Formula, Symmetry, Case, Functional, Remark, Result
monoclinic Cr3MgO9, Cc, -, r2SCAN+U shifted to the HSE06 gap, -, index of refraction at 589 nm for light polarized 62° from the c-axis 2.22; refractive index along the b axis at 589 nm 2.42; refractive index at 589 nm for light polarized at 25° to a 2.50
orthorhombic CoNiSc3, Pmmn, -, r²SCAN, -, V_zz(Co) -0.70 ×10²¹ V/m²; η_Q(Co) 0.24; magnitude of C_Q(Co) 7.15 MHz; Co NQR frequency ν_NQR (highest line) 1.52 MHz; V_zz(Ni) 0.78 ×10²¹ V/m²; η_Q(Ni) 0.25
monoclinic CeS6Sb3, P21/m, -, r2SCAN+rVV10, -, depth of the opposite-spin VBM below the overall VBM 1.03 eV; CBM offset between the two spin channels 0.01 eV
triclinic Ag3As2O8, P-1, -, HSE, -, largest sphere-integrated Ag moment magnitude 0.45 μB; largest sphere-integrated O moment magnitude 0.15 μB
rhombohedral C2GaNb4, R-3m, -, r²SCAN, -, C_abs/V of a small sphere in water (400–700 nm) 12 μm²/μm³; C_abs/V of a small sphere in water (700–1350 nm) 5.0 μm²/μm³
tetragonal PdRu2Zr3, P4/mmm, -, r²SCAN, -, d_NN(Zr–Ru) 2.81 Å; d_NN(Zr–Pd) 2.91 Å
Ca3Ag8Bi, R3m, -, r²SCAN, -, formation enthalpy -0.26 eV/atom
tetragonal MgScTi, P4/nmm, -, r²SCAN, -, logarithmic derivative of the magnetic moment with respect to volume 1.97; bulk modulus 56.5 GPa
Ca2InBi5, Cmmm, -, r2SCAN+rVV10, -, unscreened intraband plasma energy 5.87 eV; lowest principal unscreened plasma frequency 5.57 eV; lowest plasmon frequency 12.93 eV; −ε′/ε″ (633 nm) 1.3; absorptance averaged over the solar spectrum in the opaque limit 22 %; visible light transmittance of a 10 nm film 25 %
tetragonal MoTa2V, P4/mmm, -, r²SCAN, -, average atomic basin volume of tantalum from Bader analysis 17.4 Å³; average atomic basin volume of vanadium from Bader analysis 13.2 Å³; average atomic basin volume of molybdenum from Bader analysis 17.9 Å³
rhombohedral Fe8TaZr3, R3m, -, r2SCAN + spin-orbit coupling, -, MAE per unit volume 1.39 MJ/m³; magnetic anisotropy ΔE 0.19 meV per magnetic atom; anisotropy field B_a 3.6 T; magnetic hardness parameter κ 1.36; theoretical limit of the magnetic energy product (BH)_max 189 kJ/m³; net spin magnetization 0.97 T
AuIn5, C2/m, -, r²SCAN, -, calculated band gap including spin-orbit coupling 0.00 eV
monoclinic AsSeSn4Te2, P2/m, -, r2SCAN+rVV10, -, calculated bandgap energy 0.00 eV
Mg2Au6Sn, C2/m, -, r²SCAN, elastically unstable, D_calc 13.6 g/cc
tetragonal Au3Pd4Sc, I4/mmm, -, r²SCAN, -, reflectance at 450 nm 62 %; reflectance at 550 nm 58 %; reflectance at 633 nm 60 %; reflectance at 650 nm 61 %
alpha-MoNiO4, C2/m, -, r2SCAN+U shifted to the HSE06 gap, -, index of refraction at 589 nm for light polarized 51° from the c-axis 2.29; refractive index along the b axis at 589 nm 2.30; refractive index at 589 nm for light polarized at 27° to a 2.31
Rb2NpBr2Cl4, I4/mmm, 237Np Mössbauer spectrum, r²SCAN, -, neptunium isomer shift referenced to NpAl2 -5 mm/s
orthorhombic AgCa2S5U, Cmc21, -, r²SCAN, -, net magnetization 0.00 Bohr magnetons per atom
Ca4Pd, I41/amd, -, r²SCAN, -, formation enthalpy -0.32 eV/atom
rhombohedral F6RuTi, R-3, -, r2SCAN+U shifted to the HSE06 gap, -, calculated absorption onset relative to the band gap 0.10 eV; energy at which direct absorption first reaches 10 per micrometre 2.13 eV; direct contribution to the absorption coefficient at 589 nm 5.5 per μm; ideal PCE at 0.5 μm absorber thickness (direct transitions only) 18.6 %
hexagonal Au2NiZn3Zr3, P-62m, -, r²SCAN, -, ρλ product along the least favorable axis 41.7 ×10⁻¹⁶ Ω m²
monoclinic Br3Cs6FH2, C2/m, -, r2SCAN+rVV10, -, formation enthalpy -1.57 eV/atom
cubic AgCu3F12Li4, Im-3, -, r2SCAN+U, -, formation enthalpy -2.28 eV/atom
monoclinic FeLi4O6Pd, C2, -, r2SCAN+U, -, net magnetization 0.33 Bohr magnetons per atom